DFT results

According to r²SCAN, MoSi62As (space group R3m) has a ΔEf of 0.04 eV atom⁻¹.
At the r²SCAN level, PaCoSi (space group Pnma) shows a ΔEf of -0.60 eV atom⁻¹.
According to HSE, ZrSnN2 (space group P2/m) has a ΔEf of -0.66 eV atom⁻¹.
According to r2SCAN+rVV10, InGa2AlAs4 (space group Pmn21) has a ΔEf of -0.45 eV atom⁻¹.
According to DFT-LDA, YPbSnGe (space group Cmcm) has a ΔEf of -0.47 eV atom⁻¹.
At the r²SCAN level, ScBe4C2N (space group R3m) shows a ΔEf of -0.71 eV atom⁻¹.
According to r²SCAN, V3Al3B12H (space group P-62m) (spin-unpolarized) has a ΔEf of -0.26 eV atom⁻¹.
According to r2SCAN+rVV10, Bi2CoIrSe2 (space group P21) has a ΔEf of -0.24 eV atom⁻¹.
According to r²SCAN, AgHf3Ti8S16 (space group P-3m1) has a ΔEf of -1.51 eV atom⁻¹.
According to r²SCAN, NaBC7 (space group P2/m) has a ΔEf of -0.09 eV atom⁻¹.
At the r2SCAN+rVV10 level, MgZn4Se5 (space group I-4m2) shows a ΔEf of -0.94 eV atom⁻¹.
At the r²SCAN level, barium tetrafluoridobromate(III) (BaBr2F8) (space group I-4) shows a ΔEf of -1.86 eV atom⁻¹.
At the r²SCAN level, CsIr2O4 (space group P21/m) shows a ΔEf of -1.03 eV atom⁻¹.
According to r2SCAN+rVV10, SrCaTeSe (space group Pnma) has a ΔEf of -2.12 eV atom⁻¹.
At the r²SCAN level, Ti7O13 (space group C2/m) shows a ΔEf of -3.26 eV atom⁻¹. As measured, Ti7O13 (P-1) has a formation enthalpy of -6178 kJ/mol, or -3.2016 eV/atom (298 K).
According to r²SCAN, Ti7Tl2Ga2B8 (space group Pmn21) has a ΔEf of -0.77 eV atom⁻¹.
According to GGA-PBEsol, InGaW3O12 (space group P213) has a ΔEf of -2.02 eV atom⁻¹.
At the r²SCAN level, AlPa2TaN6 (space group P21/c) shows a ΔEf of -1.61 eV atom⁻¹.
According to r2SCAN+rVV10, Sr3GeO (space group P63/mmc) has a ΔEf of -1.58 eV atom⁻¹.
At the r2SCAN+rVV10 level, zinc-blende ZnTe shows a ΔEf of -0.53 eV atom⁻¹. As measured, it has a formation enthalpy of -117.57 kJ/mol.
At the r²SCAN level, LaPt4Ga (space group Cmmm) shows a ΔEf of -0.98 eV atom⁻¹.
At the r2SCAN+U level, FeVO3 (space group P-1) shows a ΔEf of -2.09 eV atom⁻¹.
At the r2SCAN+rVV10 level, Hg6SiAs2S2F6 (space group R3m) shows a ΔEf of -1.48 eV atom⁻¹.
According to r2SCAN+rVV10, tellurium(VI) oxide (TeO3) (space group P21/m) has a ΔEf of -1.00 eV atom⁻¹. Measurements on TeO3 (R-3c) find a formation enthalpy of -348 kJ/mol, or -0.902 eV/atom (298 K).